DFT results

- Ag1 In1 Sn1 in F$\bar{4}$3m: DFT-PBEsol density 7.454 g/cm³, mean distance to the nearest neighbour 2.912 Å, lattice constant a 6.726 Å, mean distance from the Ag site to its 4 nearest neighbours 2.912 Å
- Hf2ZrNbTe8 in P-3m1: PBE+D3(BJ) density 7.925 g/cm³, mean distance to the nearest neighbour 2.850 Å, lattice constant a 3.805 Å, lattice constant c 26.10 Å, mean distance from the Te site to its 3 nearest neighbours 2.850 Å